CCSD(T)//ωB97X-D3(BJ) predicts that the gas-phase EI fragmentation GaH(OH)2 + e⁻ → [Ga(OH)2]⁺ + H + 2e⁻ (remark: not checked against measurements) has a 0 K thermochemical limit for the reaction of 11.20 eV.
scalar-relativistic PBE0 gives a pair of neutral S and Mo atoms in vacuum (vs. E_cm, classical scattering on the repulsive part of V(r), lowest state found) (remark: not checked against measurements) a momentum transfer cross-section σ_mt at a collision energy of 100 eV of 3.82 Å², a momentum transfer cross-section σ_mt at a collision energy of 300 eV of 2.36 Å², a momentum transfer cross-section σ_mt at a collision energy of 1000 eV of 1.18 Å² and a momentum transfer cross-section σ_mt at a collision energy of 3000 eV of 0.568 Å².
PBEsol ΔSCF on HSE06 geometries gives an O atom (bonded to 1 H at 0.99 Å and 2 In at 2.03 to 2.08 Å; bonded to the added H; 1.2 Å into the amorphous InGaZnO4 from the interface) at an O vacancy with added H (charge +3; 1.8 Å into the amorphous InGaZnO4 from the interface) in a stack of amorphous SiO2 on amorphous InGaZnO4 (remark: atoms' shifts narrowly missed their lab check; one small model of the interface; includes a wider rearrangement of the stack; atoms move off their sites; the passivant doesn't stay bonded at the defect; a final state kept from drawing electrons into an empty level) a ΔE_B(O 1s) relative to the same atom in the defect-free system of 2.60 eV, an O 1s initial-state shift referenced to the same atom without the defect of 2.04 eV and a final-state term of ΔE_B(O 1s) relative to the same atom in the defect-free model of 0.56 eV.
GGA-PBEsol gives m-Hf0.5Zr0.5O2 (space group P21/c) with substitutional Gd at 12.5% and Si at 6.25% of cation sites plus charge-compensating vacancies at 3.12% of O sites (no applied stress, one SQS realization with cell contents Hf13Zr13Gd4Si2O62) (remark: not checked against measurements; a more distorted form of the stress-free polar phase is lower) a relative energy with respect to the ferroelectric Pca2_1 phase of -17.8 meV per formula unit.
r²SCAN predicts that an O atom (bonded to 2 In and 1 Zn; 3.52 Å from the defect) at an O vacancy holding one H (charge -1; as H on metal; the missing O was bonded to 1 In, 1 Ga and 1 Zn; nearest metals In at 1.8 Å, Zn at 1.9 Å, Ga at 2.1 Å, In at 2.7 Å and In at 3.5 Å) in amorphous InGaZnO4 (remark: such values missed their lab check; a learned potential made the glass; it may ionize in a larger cell; metals trap two of the electrons, and in HSE06 such forms are almost never as stable as charge +1) has a ¹⁷O NMR quadrupolar coupling parameter C_Q of 4.68 MHz and an EFG asymmetry parameter η of 0.08.
r²SCAN with spin–orbit coupling + Boltzmann transport with a constant relaxation time gives rutile-type iridium(IV) oxide (after r2SCAN structural relaxation) (remark: the same calculation in r2SCAN missed its lab check on Hall coefficients for a constant mean free path) a weak-field ordinary Hall coefficient at 295 K with the magnetic field along the a axis of 3.01 ×10⁻¹⁰ m³/C, a low-field ordinary Hall coefficient R_H at 295 K for B ∥ c of -2.85 ×10⁻¹⁰ m³/C and an ordinary Hall effect (OHE) coefficient averaged over orientations at 295 K (weak field, negative for electrons) of 1.05 ×10⁻¹⁰ m³/C.
harmonic transition-state theory on r²SCAN+rVV10//rev-vdW-DF2 predicts that surface decomposition of SiI3N(CH3)2* to SiI2N(CH3)2* + I* on the Si termination of TaSi2(10-12) (remark: the same calculation in rev-vdW-DF2 missed its lab check on barriers; the surface itself rearranges) has a 300 °C reverse rate constant per site at unit coverages, log10(k/s⁻¹) of -5.7.
r²SCAN gives nickel interstitial at the As-core 90-degree Shockley partial in GaAs (gallium monoarsenide) in F-43m (Burgers vector 1/6⟨112⟩, line along ⟨110⟩, glide plane (111), core structure: glide set, with the double-period reconstruction, one defect per 16.0 Å of line) (remark: this method missed its lab check in Si; includes the potential of a charged line, which depends on the cell) a defect–dislocation binding energy at midgap E_F, q = -1 at the core and q = 0 in the bulk, positive for attraction of 1.13 eV.
RPBE on r²SCAN+rVV10 geometries predicts that a P4mm BaTiO3(001) slab between two RuO2-terminated SrRuO3(001) electrodes held at the same potential (17 cation planes thick, ending in BaO, cubic perovskite SrRuO3 strained to fit the film, abrupt single-domain model, with Pb in place of all the outermost cations at its top interface, polarized away from the top interface) (remark: the same calculation in HSE06 missed its lab check; a band edge is near the Fermi level in r2SCAN+rVV10, so carriers may spill into the film) has an electron Schottky barrier height with polarization pointing away from the interface of 0.74 eV, a conduction-band offset from the electrode Fermi level (P toward the interface) of 0.09 eV, a hole barrier height for polarization directed away from the interface of 1.16 eV and a hole SBH at the interface on the head side of the polarization vector of 1.80 eV.
r²SCAN+rVV10 predicts that a gain peak (mostly the O-H stretch of hydrogen-bonded OH bonded to Si) in the infrared difference spectrum (after less before, reacting groups only, field normal to the surface, 20 cm-1 line width) of the step O-H* + InMe3 → O-InMe2* + CH4 on α-cristobalite SiO2(101) slab bearing 4.9 single silanols (≡Si-OH) per square nanometer of surface (cell area 1.6 nm²) (remark: not checked against measurements; the product may have lower forms) has an IR intensity gain per cell, expressed as a single line of equal peak height of 6.5 km/mol.
RPBE//r²SCAN+rVV10 gives the removal of one surface atom as AlF3(g) on AlN(10-10), with one OH on each top Al and one H on each top N, after replacing 4.3 OH per nm² by F (0.93 nm² cell) (remark: not checked against measurements; an upper bound; the starting surface has a lower form) an energy required for removal at the least strongly held site found, any ligands being taken from the surface of 5.74 eV.
HSE06 ΔSCF predicts that a Si atom (bonded to 1 O at 1.64 Å and 3 Si at 2.32 to 2.34 Å; 2.4 Å into the Si from the interface) in a stack of SiO2 on Si(001) (model 3) (remark: atoms' shifts narrowly missed their lab check; one small model of the interface; the frozen core made Si's shifts 12% too large in test molecules) has a Si 2p core-level shift with respect to the mean binding energy in the silicon interior of 0.52 eV.
r²SCAN gives an O atom (bonded to 2 In and 1 Zn; to 2 In and 2 Zn without the defect; 2.98 Å from the defect) at an O vacancy (charge 0; the missing O was bonded to 1 In and 3 Zn; nearest metals Zn at 1.5 Å, Zn at 1.7 Å, Zn at 1.8 Å, In at 2.3 Å and Zn at 3.3 Å) in a-In–Ga–Zn–O with cation ratio In:Ga:Zn = 1:1:4 (remark: not checked against measurements; a learned potential made the glass; with the core hole its sign may differ) an initial-state O 1s core-level binding energy shift relative to the O average in the defect-free film of 0.02 eV and an initial-state chemical shift of the O 1s XPS binding energy from the same atom's defect-free value of -0.01 eV.
PBE0-D3(BJ) gives the gas-phase reaction AlMe2Cl → AlMeCl + Me (remark: not checked against measurements) a bond dissociation energy at 298 K (as an enthalpy) of 333.0 kJ/mol and a ΔS_rxn at 298 K and 1 bar of 151 J/(mol K).
GGA-PBEsol gives Ir(111) surface alloy with 25 at.% Cr in the outermost layer (remark: the added element's arrangement is assumed) a work function of 5.48 eV.
transition-state theory on HSE06-D3(BJ)//r²SCAN+rVV10 gives the reaction O-H* + Zr(NMe2)4 → O-Zr(NMe2)3* + HNMe2 (Zr(NMe2)4 = tetrakis(dimethylamido)zirconium) on hydroxylated monoclinic ZrO2(-111), with 4.5 bridging OH per nm² (1.33 nm² cell, gas at 10 Pa) (remark: r2SCAN+rVV10 missed its lab check on sticking probabilities; a lower path may exist; includes a rearrangement of the surface) an E_a(from adsorbed state, 250 °C) in the Arrhenius rate law of 0.38 eV and a log10 k_fwd (k_fwd in s⁻¹, adsorbed reactant) at 250 °C of 9.7.